DFT results

Task: estimate the optPBE-vdW result for HfRhPdAg (space group Pmmm).
Answer: volume 17 Å³/atom